formula & space group & case & functional & surface energy per unit area [J/m2] \\
\hline
FeCo₅Ni₂ & I4/mmm & (100) surface, 5.2-Å-thick slab & r2SCAN meta-GGA & 2.44 \\